PbCaTl2Br6 in No. 225 was studied in HSE, where its volume per atom equals 39 A^3/atom.
Within rVV10, C16H48Ge4Tl2P2 in P-1 (remark: doubtful: the cell isn't fully relaxed) is found to have a volume per atom of 10 A^3/atom.